Simulation summary

crystal & space group & system & theory & mean outward shift of the defect site's first shell of neighbours [Å] & largest shift of a host atom [Å] \\
\hline
WVN$_2$ & P6$_3$/mmc & $\mathrm{Va_{W}}^{×}$ defect, calculated in a cell of 32 atoms & DFT-PBE & -0.004 & 0.093 \\